First-principles data

compound, symmetry, case, method, remark, result
thortveitite-type Co2As2O7, -, "(110) slab, 9.9 Å film", PBEsol, "doubtful: the cells may differ in a second way, such as a distortion that only some of them made, so their differences needn't come from the stated change", electron affinity 5.60 eV
WFe4Al, F-43m, "neutral antisite aluminum on the iron sublattice, 24-atom cell", MGGAC, -, density of states within about 0.4 eV of the Fermi level 0.592 states/eV per atom; spin polarisation near the Fermi level 9.76 %; net spin moment of the cell 30.5 μB; largest spin moment on one atom 2.480 μB
Hf5C3Sn2, C2/m, "phosphorus substitutional on carbon (site 2 of 2), 1 in 9", r2SCAN, -, density of states within about 0.4 eV of the Fermi level 0.300 states/eV per atom
YGeS, I4/mmm, "(100) slab, 7.5 Å film", HSE06, doubtful, work function 4.72 eV